TiTa₂Ir [Ama2, No. 40]
functional: r²SCAN
electric field gradient (EFG) V_zz at titanium nuclei: 2.02 ×10²¹ V/m²
EFG asymmetry (Ti): 0.40
Ti quadrupolar coupling constant C_Q (absolute value): 12.1 MHz
highest Ti NQR frequency: 2.54 MHz

VCoPt14 [P4/mmm]
functional: r²SCAN
vanadium site moment: -1.25 μ_B
cobalt site moment: 2.30 μ_B

CaPd₅Ga₂ [Immm, No. 71]
functional: r²SCAN
minimum palladium–gallium bond distance d_min: 2.43 Å
minimum calcium–palladium bond distance d_min: 3.23 Å

Pd₃Pt₄Au₂ [P3m1, No. 156]
functional: r²SCAN
D(E_F): 1.17 per eV per atom